Calculated properties

HfZrN2 (#141) by DFT (PBEsol) -> elastic modulus C33 605.1 GPa, elastic modulus C44 124.0 GPa, Poisson's ratio (Voigt–Reuss–Hill average) 0.250, longitudinal sound velocity vl (polycrystalline) 6.847 km/s, polycrystalline shear wave velocity 3.955 km/s, ΘD (elastic) 577.4 K